Simulation summary

PBEsol ΔSCF on r²SCAN+rVV10 geometries gives a Si atom (bonded to 2 N and 2 C) of intact adsorbed SiMe2(NMe2)2 on amorphous Al2O3 bearing 7.2 fluorine atoms per square nanometer (surface coverage 0.90 nm⁻²) (remark: its lab check passed, but had no case like this; one small patch, and a learned potential made the glass; the surface is metastable, as it has a lower form) a binding energy Eb of the silicon 2p3/2 level with respect to the vacuum level of the surface without adsorbates (calibrated to one measured line) of 108.36 eV.
LAK on r²SCAN geometries gives a Zn atom (bonded to 4 O; 3.91 Å from the defect) at an O vacancy holding one H (charge +1; as H on metal; the missing O was bonded to 2 In and 1 Ga; nearest metals Ga at 1.9 Å, In at 2.3 Å, In at 2.3 Å, Zn at 3.0 Å and In at 3.7 Å) in amorphous mixed oxide of indium, gallium and zinc in the atomic proportions 1:2:1 (remark: such values missed their lab check; a learned potential made the glass) a ⁶⁷Zn quadrupolar coupling constant C_Q of -14.4 MHz.
DD-RSH-CAM gives the point defect Re(Hf) in HfZrO4 [P21] (ordered alloy) a distance between Re and its nearest neighbor O in the 0 charge state of 1.98 Å, an off-center distance of the Re dopant, charge state 0 of 0.27 Å, a distance between Re and its nearest neighbor O in the -1 charge state of 2.01 Å, an off-center distance of the Re dopant, charge state -1 of 0.41 Å, a distance between Re and its nearest neighbor O in the -3 charge state of 2.07 Å and an off-center distance of the Re dopant, charge state -3 of 0.71 Å.
GGA-PBEsol gives the ledge along [011] on the (100)-oriented surface of Pt [Fm-3m] (no reconstruction, monolayer-high) (remark: the same calculation in r2SCAN+rVV10 missed its lab check; not converged with the slab's thickness or the k-mesh) an E_step per unit length (extrapolated to L → ∞ from terrace widths L = 4.2–15.2 Å) of 8.0 meV/Å.
HSE gives Ir on Ga's site in wurtzite GaN [P63mc] (in its lowest form at each charge) (remark: not checked against measurements) a minimum principal component of the elastic dipole tensor for q = 0 (positive = expansive) of 1.1 eV, a middle principal value of the elastic dipole tensor Pij at q = 0 (positive = expands the crystal) of 7.1 eV and a highest principal component of the elastic dipole tensor, P_max (charge state 0, positive for expansion of the host) of 9.1 eV.
r²SCAN on r²SCAN+rVV10 geometries gives the reaction Si-C + CH3OH → Si-OCH3 + H-C of one molecule with one Si-C bond in amorphous Si28B24N54C8H10 cell representing SiBCN with 8 at.% H (scissile bond of 1.93 Å chosen to give a low-energy transition structure, attacked Si center bearing 3 N and 1 C, departing C bearing 2 B and 2 Si, angled 95°, 112° and 129° from that bond) (remark: barely checked against measurements; the glass is a bond-switching model; this glass's gap and easiest reactions may be those of defects; probably about 0.2 eV too low, to judge by coupled cluster on molecules) a transition-state energy relative to the gas-phase molecule and pristine glass of 1.26 eV and a barrier height from the molecule's lowest-energy configuration adjacent to the bond of 1.19 eV.
RPBE//rev-vdW-DF2 gives the reaction CO* → C* + O* on Al/Cu-terminated θ-CuAl2(101) (remark: not checked against measurements; the surface itself rearranges) a reaction energy at infinite separation of the adsorbed species of -1.18 eV.
binary-encounter-Bethe (BEB) theory on G0W0 levels//ωB97X-D3(BJ) predicts that gaseous B(CO) (name: carbonylboron) (remark: not checked against measurements) has an electron ionization (EI) cross-section peak energy of 80 eV.
G0W0@ωB97X-D3(BJ)//ωB97X-D3(BJ) predicts that gaseous Ir(Me-amd) (name: (N,N'-dimethylacetamidinato)iridium) (remark: not checked against measurements) has an ionisation energy of occupied level 1, counted from the highest, degenerate levels grouped of 6.1 eV, an ionisation energy of occupied level 2, counted from the highest, degenerate levels grouped of 6.1 eV, an ionisation energy of occupied level 3, counted from the highest, degenerate levels grouped of 6.6 eV, an ionisation energy of occupied level 4, counted from the highest, degenerate levels grouped of 7.6 eV, an ionisation energy of occupied level 5, counted from the highest, degenerate levels grouped of 8.7 eV and an ionisation energy of occupied level 6, counted from the highest, degenerate levels grouped of 11.2 eV.
RPBE//rev-vdW-DF2 predicts that the reaction Al(CH3CH(CH2)CH3)3* → Al(CH3CH(CH2)CH3)2* + CH3CH(CH2)CH3* on Al-terminated RuAl(100) precovered with 1.9 (EtCp) per nm² (slab area 1.61 × 10⁻¹⁴ cm² per cell) (remark: counts from the reactant's rearranged layer; the top may be too high, as its layer is in a higher form than the reactant's; the search may have missed a lower arrangement of the layer; the clean surface was searched harder than the layer; it binds differently on the clean surface) has a change in transition-state energy from the clean surface, with both energies relative to the gas of 1.74 eV.
r²SCAN+rVV10 predicts that the band of the O-H stretch of OH bonded to Si (one mode per cell) at the reacting site after the step O-H* + HfCl4 → O-HfCl3* + HCl on α-quartz SiO2(10-10) with 7.6 vicinal SiOH/nm² (computational cell 1.3 nm² in area) (remark: not checked against measurements; the product may have lower forms) has an IR intensity per cell from the dynamic dipole normal to the surface of 43 km/mol.
DD-RSH-CAM predicts that the point defect S(Sb) in Al4Sb3As [P-43m] (ordered alloy) (remark: spin-orbit coupling matters here, and is left out; a charge may not be stable; this method missed its lab check) has an ε(+/−) − Ev of 1.44 eV and an Ec − ε(+/−) of 0.03 eV.
r²SCAN with a full core hole gives an O atom (neighbours Ga at 1.95 Å (which has 5 O), In at 2.10 Å (6 O), In at 2.11 Å (6 O); 3.62 Å from the defect) at an O vacancy (charge 0; the missing O was bonded to 2 In and 1 Ga; nearest metals Ga at 1.6 Å, In at 1.9 Å, In at 2.4 Å, Ga at 3.0 Å and Ga at 3.4 Å) in amorphous indium gallium oxide with an atomic In:Ga ratio of 1:2 (remark: such values missed their lab check; a learned potential made the glass) an O K-edge absorption onset shift relative to the same atom without the defect of 0.10 eV and a defect-induced shift of the same atom's O K-edge absorption centroid of 0.25 eV.
transition-state theory on RPBE with r²SCAN+rVV10's prefactor gives a single Co adatom at a B step (with a triangular microfacet) of Au(111) (remark: the same calculation in r2SCAN+rVV10 missed its lab check on barriers; the prefactor is assumed, and may be tenfold off; only a scale, as the barrier is under 3 kT) an exchange rate per path for step descent at 25 °C of 1.8e+11 s⁻¹, an exchange rate per path for step descent at 100 °C of 2.8e+11 s⁻¹, an exchange rate per path for step descent at 250 °C of 4.6e+11 s⁻¹ and an exchange rate per path for step descent at 400 °C of 6.2e+11 s⁻¹.
HSE06 ΔSCF on r²SCAN geometries gives an O atom (neighbours Ga at 1.87 Å (which has 5 O), Ga at 1.89 Å (6 O), Ga at 1.99 Å (4 O); 3.58 Å from the defect) at interstitial H (charge -1; as H on metal; nearest metals Ga at 1.6 Å, Zn at 2.0 Å, Ga at 3.1 Å, Zn at 3.1 Å and Zn at 3.2 Å) in amorphous gallium zinc oxide with an atomic Ga:Zn ratio of 5:1 (remark: not checked against measurements; a learned potential made the glass; usually not the lowest form at this charge; includes a lasting rearrangement of the glass; without the cell's charged background, about 0.2 eV higher per unit of positive charge) a ΔEB(O 1s) with respect to the pristine-film O average of -0.73 eV.
RPBE predicts that intergranular sulfur diffusion along the Σ3(112)[1-10] symmetrical tilt boundary in fcc rhodium (remark: the same calculation in r2SCAN missed its lab check) has an E(substitutional S) − E(most stable S state there) of 0.46 eV, an energy difference between the substitutional S–vacancy pair on Rh sites and the most stable state of S there of 1.18 eV and an energy difference between the S interstitial or interstitialcy and the most stable state of S there of 0.00 eV.
PBEsol on r²SCAN geometries predicts that dissolved In in TiSi2 [Cmcm] (rich limits set by the pure elements or spontaneous vacancies, ignoring other compounds) (remark: the same calculation in r2SCAN missed its lab check) has a Ti-rich equilibrium activation enthalpy of diffusion via V_Si, with its most stable site as the zero of energy of 0.65 eV and an activation energy for Si-vacancy-mediated diffusion at equilibrium under Si-rich conditions, referenced to the most stable site of 1.66 eV.
r²SCAN+rVV10//rev-vdW-DF2 gives the SiH3SiH2SiH2* → SiH2SiH2* + SiH3* step on the ScSi(010) slab with Sc and Si in its terminating layer (bulk axis order c < a < b) (remark: the same calculation in rev-vdW-DF2 missed its lab check; an adsorbate has partly split) an intrinsic activation energy of the surface step, from the adsorbed reactant of 0.42 eV.
r²SCAN+rVV10 gives the removal of one surface atom as GaBr(g) on HBr/GaAs(110) (6.7 molecules nm⁻² adsorbed on the clean surface) (periodic surface cell, 1.35 nm² in area) (remark: not checked against measurements; a rebuilt layer, which a real surface needn't reach; an upper bound) a lowest-energy removal cost among the sites examined, any ligands taken off the surface of 2.40 eV.
GGA-PBEsol predicts that an isolated S adatom on single-layer WSe2 (remark: not checked against measurements) has an Ead, free-atom reference (negative for exothermic adsorption) of -1.939 eV.
r²SCAN predicts that Hf segregated to the coincidence interface between Mo(110) and body-centered cubic Ta(110) (substitution at the most open Mo site, coverage one solute per 0.63 nm², 9:8 surface-cell coincidence, twist 19.5°, Ta strained 1.1%/1.1%) (remark: not checked against measurements; an idealized interface, with no sites tried inside the Ta; an atom of the conductor has entered the other material) has an impurity segregation energy with respect to the substitutional position in bulk Mo (negative = attractive) of 1.02 eV.
ωB97X-D3(BJ) predicts that gas-phase ligand exchange between TiH2Cl2 and AlH3 to form TiH3Cl and AlH2Cl has a d(Ti–H) of the new bond in the first product of 1.68 Å, a Mayer bond order of the first product's new titanium–hydrogen bond of 0.97, a partial atomic charge (Hirshfeld) on Ti in product 1 of 0.52 e, a new Al–Cl bond length in the second product of 2.10 Å, a Mayer bond order of the new Al-Cl bond in the second product of 1.18 and a Hirshfeld (stockholder) charge on the second product's Al atom of 0.52 e.
r²SCAN+rVV10 gives In adatom on freestanding monolayer 1T-SnSe2 (remark: such values missed their lab check) an ε(2+/+) − Ev of -0.76 eV, an Ec − ε(2+/+) of 1.87 eV and a charge-state transition energy E(+2/+1) on the absolute vacuum scale of -7.10 eV.
r²SCAN molecular dynamics predicts that the recoil ejection of F from the surface of aluminum (110) (clean starting surface, added fluorine coverage 2.2 nm⁻²) (fluorine at the very top of the slab, attached through 1 F–Al bond, recoiling perpendicularly outward, 0 K, 0.90 nm² cell) (remark: not checked against measurements) has an outward kinetic energy of escaped fluorine (estimated, 7.01 eV recoil) of 0.58 eV and an outward kinetic energy of escaped fluorine (estimated, 7.978 eV recoil) of 1.80 eV.
r²SCAN+rVV10 gives a wurtzite GaN (0001) slab model (space group P63mc, 7 cation layers, no substrate) (2×2 slab, 3 OH⁻ on the positive face and 3 H⁺ on the negative face, 1 Sc on the Ga sublattice per 35 Å² cell, in the outermost cation layer next to the OH⁻-covered face) (remark: not checked against measurements) an ECN_av(Sc) of 5.4, an average bond length d_avg at the Sc site of 2.173 Å, an average Bader charge of Sc of 2.07 e and a change in bond vectors far from the dopant atoms (mean) of 0.00 Å.
HSE06 at r²SCAN's lattice predicts that a defect pair of a vanadium dopant on a Si site and a F dopant on a C site in 4H-SiC [P63mc] (polytype 4H, total charge Q = -1, local symmetry Cs) has a F–Si bond length at the defect of 1.613 Å.
BEEF-vdW + harmonic transition-state theory on rescaled rev-vdW-DF2 geometries and vibrations gives inward H transport at the tetragonal MoSi2(110) surface terminated by both Mo and Si (adsorbed hydrogen at 9.3 atoms/nm² (5 per cell), the least strongly bound atom entering from its preferred surface site to the preferred site 0–2.15 Å deep, co-adsorbates left on the surface, classical over-barrier hopping without tunneling) (remark: not checked against measurements; metastable, as a structure with two adatoms bonded lies lower) a log₁₀ k (T = 200 °C, k in s⁻¹) of -1.3, a log₁₀ k (T = 300 °C, k in s⁻¹) of 1.2 and a log₁₀ k (T = 400 °C, k in s⁻¹) of 3.0.
RPBE predicts that platinum cluster (n = 3) on a bare TiC(100) substrate (prior to any reaction with the substrate) (remark: the same calculation in r2SCAN+rVV10 missed its lab check) has an energy change on going from the flat-lying to the heaped or upright form of 0.69 eV.
r²SCAN gives an O atom (bonded to 2 Ga and 2 Zn; 2.31 Å from the defect) at an O vacancy (charge +2; the missing O was bonded to 2 In, 1 Ga and 1 Zn; nearest metals In at 2.3 Å, In at 2.3 Å, Ga at 2.3 Å, Zn at 2.4 Å and Ga at 3.6 Å) in amorphous mixed oxide of indium, gallium and zinc in the atomic proportions 3:2:1 (remark: such values missed their lab check; a learned potential made the glass; includes a lasting rearrangement of the glass) a ¹⁷O NMR quadrupolar coupling parameter C_Q of -1.93 MHz and a ηQ of 0.83.
r²SCAN molecular dynamics gives the recoil ejection of Zn(SH) from the surface of zinc-blende ZnS(110), with one H2S for each top Zn, a third of them split into SH and H (kick along the outward normal to the group Zn(SH) as a whole, which has 3 Zn-S bonds to the surface and whose Zn lies 2.71 Å below the highest atom, 1.22 nm² cell at 0 K, one trajectory after a recoil of 10.83 eV) a restoring force on Zn(SH) at 12.85 fs of 1.49 eV/Å, a restoring force on Zn(SH) at 22.99 fs of 2.19 eV/Å, a restoring force on Zn(SH) at 35.73 fs of 2.35 eV/Å, a restoring force on Zn(SH) at 48.92 fs of 2.25 eV/Å, a restoring force on Zn(SH) at 62.12 fs of 2.33 eV/Å and a restoring force on Zn(SH) at 77.52 fs of 2.12 eV/Å.
RPBE gives an isolated Pb adatom on the bare TaC(100) surface (remark: the same calculation in r2SCAN+rVV10 missed its lab check on metal adatoms) an Ead, free-atom reference (negative for exothermic adsorption) of -2.434 eV.
r²SCAN on r²SCAN+rVV10 geometries predicts that a Br atom (bonded to 4 Ta of the surface) of reacted HBr (split into Br (on Ta) and H (on Ta)) on bare Ta(110) slab (surface coverage 0.81 nm⁻²) (remark: other products may be lower) has a Bader effective charge of bromine in the ground state of -0.64 e, a QTAIM charge of Br in the presence of the core hole, including the hole's charge of -0.12 e and a ΔN_Bader of the adsorbate (core-hole state minus ground state, overestimates charge transfer) of 0.48.